{"formula": "amorphous InGaZnO4 (cooled at 270 K/ps)", "case": "In atom (bonded to 5 O; 3.92 Å from the defect) at an O vacancy (charge 0; the missing O was bonded to 2 In and 1 Zn; nearest metals Zn at 1.7 Å, In at 1.9 Å, In at 2.4 Å, Zn at 2.9 Å and Zn at 3.1 Å)", "xc": "LAK on r2SCAN geometries", "remark": "such values missed their lab check, which had only other elements; a learned potential made the glass", "¹¹⁵In NQCC (C_Q) [MHz]": -199}